{"formula": "otherwise uncovered germanium (001) surface with 2×1 periodicity", "case": "reaction SH* → S* + H* (decomposition of an adsorbed fragment; the group's H moves to a surface Ge atom that is two bonds from its site, and its S atom bonds to a surface Ge atom that is bonded to its site) at the two atoms of one dimer (Ge-SH and Ge-H), 2.56 nm² surface cell", "xc": "transition-state theory on r2SCAN+rVV10", "remark": "this method missed its lab check on barriers; may be too high, as neighbouring dimers tilt alike at a saddle", "log10 of the rate coefficient for crossing the barrier, in s⁻¹, at 300 °C": 2.9, "log10 of the rate coefficient for crossing the barrier, in s⁻¹, at 400 °C": 4.3, "log10 of the rate coefficient for crossing the barrier, in s⁻¹, at 500 °C": 5.3}
{"formula": "amorphous SiO2 slab with an areal density of 4.1 OH per nm²", "case": "etch step (*O)2SiF2 + HF(g) → (*O)SiF3 + *OH (HF breaking the Si-O back bond), 1.45 nm² cell, Si site starting with 1.58 and 1.58 Å bonds to F and 1.59 and 1.61 Å bonds to O", "xc": "transition-state theory on ωB97M-V//r2SCAN+rVV10", "remark": "r2SCAN+rVV10 missed its lab check on barriers; one patch of a glass that a learned potential made; one site of one small amorphous model; the surface is metastable, as it has a lower form", "log10 of the rate constant (s⁻¹) from the adsorbed state at 25 °C": -5.5, "log10 of the rate constant (s⁻¹) from the adsorbed state at 250 °C": 2.1, "log10 of the rate constant (s⁻¹) from the adsorbed state at 600 °C": 6.2}
{"formula": "β-Si3N4(0001) surface with 6.0 OH groups and 6.0 NH groups per nm²", "case": "etch step (*N)2(*NH)SiF + HF(g) → (*N)2SiF2···*NH2 (HF adding across the Si-N back bond (to *NH), with a neighbouring group of the surface as the proton's relay), 1.50 nm² surface cell", "xc": "transition-state theory on RPBE//r2SCAN+rVV10", "remark": "r2SCAN+rVV10 missed its lab check on barriers; the surface is metastable, as it has a lower form", "log10 of the rate constant in s⁻¹ for reaction from the adsorbed state at 25 °C": -11.6, "log10 of the rate constant in s⁻¹ for reaction from the adsorbed state at 250 °C": -1.5}
{"formula": "H-terminated AlN(0001) apart from the reaction site", "case": "reaction AlCH3(g) + NH2* → NH(AlH(CH3))* (insertion in a surface bond) at a surface Al atom, H on 3 of every 4 surface atoms, including a neighbouring Al, 1.00 nm² slab cell", "xc": "transition-state theory on r2SCAN+rVV10", "remark": "not checked against measurements; a lower path may exist; the path was followed in a higher electronic state; the surface has already gained unpaired spins; the surface rearranged as it relaxed", "log10 of the rate constant in s⁻¹ from the adsorbed state at 1100 °C": 10.4, "log10 of the rate constant in s⁻¹ from the adsorbed state at 1350 °C": 10.8, "log10 of the rate constant in s⁻¹ from the adsorbed state at 1600 °C": 11.1}
{"formula": "Cl-terminated Si(100)-(2×1), one Cl per dimer atom", "case": "etch step (*Si)SiCl3 + Br(g) → *Si• + SiBrCl3(g) (Br• breaking the last Si-Si back bond; once the site has reacted with 2 Cl2), 1.18 nm² surface cell", "xc": "transition-state theory on rev-vdW-DF2//r2SCAN+rVV10", "remark": "r2SCAN+rVV10 missed its lab check on barriers; a lower path may exist; includes the strain of a crowded layer; semilocal DFT tends to lower or remove radicals' barriers", "log10 of the rate constant (s⁻¹) from the adsorbed state at 25 °C": 5.0, "log10 of the rate constant (s⁻¹) from the adsorbed state at 250 °C": 8.2, "log10 of the rate constant (s⁻¹) from the adsorbed state at 600 °C": 10.0}